Calculated properties

Task: estimate the DFT-r2SCAN result for an In atom (neighbours O at 2.08, 2.15, 2.25 and 2.30 Å; nearest metal Zn at 2.91 Å; 3.59 Å from the defect) with the most spin in its sphere at an O vacancy holding one H (charge 0; as H on metal; the missing O was bonded to 2 In and 1 Ga; nearest metals Ga at 1.7 Å, In at 2.6 Å, Ga at 2.9 Å, Zn at 3.2 Å and Ga at 3.5 Å) in amorphous InGaZnO4 of low density (5.53 g/cm³) (remark: a learned potential made the glass; it may ionize in a larger cell; this form is never the stable one in HSE06).
Answer: net s spin on the atom (in its PAW sphere) 0.144 electrons, net p spin on the atom (in its PAW sphere) 0.046 electrons and net d spin on the atom (in its PAW sphere) -0.002 electrons